Simulation summary

Q: What does DFT-LDA give for ordered Ge0.125Si0.875 [R3]?
A: The N(E) within ~0.4 eV of E_F is 0.132 states/eV per atom.

Q: What does DFT (PBE) give for ZnSnBi2 [R3m]?
A: The N(E) within ~0.4 eV of E_F is 0.205 states/eV per atom.

Q: What does rVV10 give for a neutral v_Hf center in B1 HfN (32-atom cell)?
A: The N(E) within ~0.4 eV of E_F is 0.283 states/eV per atom.

Q: What does DFT (PBEsol) give for Ti2V2Mn2FeCo [P4mm]?
A: The N(E) within ~0.4 eV of E_F is 0.693 states/eV per atom, the spin polarization P close to the Fermi level is 15.30 %, the largest on-site spin moment is 0.532 μ_B and the energy of mixing ΔE_mix (reference states: TiVMnFe and TiVMnCo, both in space group P4mm) is 1.890 meV atom⁻¹.

Task: estimate the rSCAN result for RuRhO4 [P21/c].
Answer: N(E) within ~0.4 eV of E_F 0.478 states/eV per atom

Q: What does DFT (PBE) give for a neutral v_Na center in NaFeAs [P4/nmm] (24-atom cell)?
A: The N(E) within ~0.4 eV of E_F is 0.684 states/eV per atom, the spin polarization P close to the Fermi level is -12.23 % and the largest on-site spin moment is 0.316 μ_B.

Task: estimate the DFT (PBEsol) result for EuPtAl3 [Fmm2].
Answer: N(E) within ~0.4 eV of E_F 1.118 states/eV per atom, spin polarization P close to the Fermi level 58.90 % and largest on-site spin moment 6.651 μ_B

Task: estimate the optB88-vdW result for an As_Te center (next to 6 Ge) in Ge2SbAuTe5 [P3m1] (1 in 20).
Answer: N(E) within ~0.4 eV of E_F 0.506 states/eV per atom

Q: What does DFT (PBE) give for Sc substituting for Ti (site 1 of 4) in Zr3Ti4PdSi8 [Pm] (12.5% Sc)?
A: The N(E) within ~0.4 eV of E_F is 0.547 states/eV per atom.

Q: What does DFT (PBE) give for D023 ZrAl3 [I4/mmm]?
A: The N(E) within ~0.4 eV of E_F is 0.268 states/eV per atom.

Q: What does optB88-vdW give for a neutral Hf_Pt center in HfPtSe4 [P-3m1] (24-atom cell)?
A: The N(E) within ~0.4 eV of E_F is 0.113 states/eV per atom.

Q: What does DFT (r2SCAN) give for an As_Si center (site 5 of 6) in HfZrTi2Si8 [Cm] (1 in 16)?
A: The N(E) within ~0.4 eV of E_F is 0.312 states/eV per atom.

Task: estimate the DFT (PBEsol) result for IrSn2 [Fm-3m].
Answer: N(E) within ~0.4 eV of E_F 0.443 states/eV per atom

Task: estimate the DFT-LDA result for an As_Te center (site 2 of 4) in Pt4SSe3Te4 [P3m1] (25% As).
Answer: N(E) within ~0.4 eV of E_F 0.345 states/eV per atom

Q: What does DFT (PBEsol) give for a Nb_Ti center in TiPdSi2 [P21/m] (25% Nb) (remark: doubtful: the average over energy may be far from the value at the Fermi level itself, and can even change the other way)?
A: The N(E) within ~0.4 eV of E_F is 0.400 states/eV per atom.

Task: estimate the PBE+D3(BJ) result for TiMoS2Se2 [P3m1].
Answer: N(E) within ~0.4 eV of E_F 0.273 states/eV per atom

Q: What does DFT (PBEsol) give for Pd [Fm-3m] (remark: doubtful)?
A: The N(E) within ~0.4 eV of E_F is 1.630 states/eV per atom.

Task: estimate the DFT (PBEsol) result for a neutral Re vacancy (site 3 of 4) in MgHfRe2Fe2 [Pm] (36-atom cell).
Answer: N(E) within ~0.4 eV of E_F 0.913 states/eV per atom, spin polarization P close to the Fermi level -4.92 % and largest on-site spin moment 1.437 μ_B

Q: What does DFT (PBEsol) give for a Hf_Th center in ThB6 [Pm-3m] (1 in 4)?
A: The N(E) within ~0.4 eV of E_F is 0.239 states/eV per atom.

Q: What does DFT (PBE) give for a Sn_Al center (next to 2 Ir and 6 Rh) in IrRh2Al3 [C2/m] (1 in 12)?
A: The N(E) within ~0.4 eV of E_F is 0.357 states/eV per atom.

Q: What does DFT (PBEsol) give for a Si_Al center (site 1 of 5) in Co2NiCu2Al5 [P4mm] (20% Si)?
A: The N(E) within ~0.4 eV of E_F is 0.411 states/eV per atom and the spin polarization P close to the Fermi level is 3.96 %.

Q: What does DFT (PBE) give for a S_N center (site 3 of 5) in ordered W0.8Mo0.2N [Amm2] (10% S)?
A: The N(E) within ~0.4 eV of E_F is 0.480 states/eV per atom.

Q: What does DFT (PBE) give for Al substituting for Ni in PdNi [R-3m] (12.5% Al)?
A: The N(E) within ~0.4 eV of E_F is 1.234 states/eV per atom, the spin polarization P close to the Fermi level is -51.34 %, the total spin magnetic moment of the cell is 5.67 μ_B and the largest on-site spin moment is 0.760 μ_B.

Q: What does DFT (r2SCAN) give for a Ti_Zr center in ordered Hf0.5Zr0.5N [P-6m2] (1 in 9)?
A: The N(E) within ~0.4 eV of E_F is 0.249 states/eV per atom.

Task: estimate the DFT (r2SCAN) result for a neutral v_S center in GeSSe [P-3m1] (54-atom cell).
Answer: N(E) within ~0.4 eV of E_F 0.204 states/eV per atom

Q: What does GFN1-xTB (tight binding) give for a Bi_Sn center in SnSi3CGe3 [Pmm2] (1 in 4)?
A: The N(E) within ~0.4 eV of E_F is 0.137 states/eV per atom.

Q: What does DFT (r2SCAN) give for SrSbP [P4/nmm] (remark: doubtful)?
A: The N(E) within ~0.4 eV of E_F is 0.195 states/eV per atom.

Q: What does DFT (r2SCAN) give for the (11-20) surface of hexagonal FeTe [P63/mmc] (8.0 Å film)?
A: The N(E) within ~0.4 eV of E_F is 0.851 states/eV per atom, the spin polarization P close to the Fermi level is -38.81 % and the largest on-site spin moment is 2.558 μ_B.

Q: What does DFT-LDA give for a two-dimensional crystal of TaMoSe2S2?
A: The N(E) within ~0.4 eV of E_F is 0.550 states/eV per atom and the alloy formation energy referenced to the corresponding TaMoSe4 and TaMoS4 sheets is -4.531 meV atom⁻¹.

Task: estimate the DFT (PBEsol) result for a Sc_Ti center in fcc Ti (1 in 27).
Answer: N(E) within ~0.4 eV of E_F 1.700 states/eV per atom

Q: What does PW91 give for Pb substituting for Ti in Ti2HfCN2 [I4/mmm] (1 in 10)?
A: The N(E) within ~0.4 eV of E_F is 0.362 states/eV per atom.

Q: What does DFT (PBEsol) give for a neutral v_Cu center in AlCu [P4/mmm] (under +1.5% of biaxial strain in the (001) plane, 32-atom cell)?
A: The N(E) within ~0.4 eV of E_F is 0.299 states/eV per atom.